Computed values

At the r²SCAN level, BaCaIrAgN [Imma, No. 74] (-1% biaxial strain in the (001) plane) shows a D(E) averaged from about 0.2 eV below to about 0.2 eV above E_F of 0.408 states/eV per atom, an E(ε) − E(0) of 2.853 meV/atom and an average of the two in-plane principal stresses (tension taken as positive) of -2.091 GPa.

According to TM, LaNi4Cu [F-43m] has a D(E) averaged from about 0.2 eV below to about 0.2 eV above E_F of 1.052 states/eV per atom.

According to vdW-DF-cx, PbSiC [Imm2, No. 44] has a D(E) averaged from about 0.2 eV below to about 0.2 eV above E_F of 0.342 states/eV per atom.

According to LDA (VWN), La2Rh2AlSi [P4mm, No. 99] has a D(E) averaged from about 0.2 eV below to about 0.2 eV above E_F of 0.495 states/eV per atom.